DFT results

According to r2SCAN meta-GGA, MgTi2B6 (space group P6/mmm) has a calculated electronic band gap of 0.0 eV.
At the r2SCAN+D3(BJ)-ATM level, ordered RuAl1.75In1.25 (space group #8) shows a calculated electronic band gap of 0.0 eV.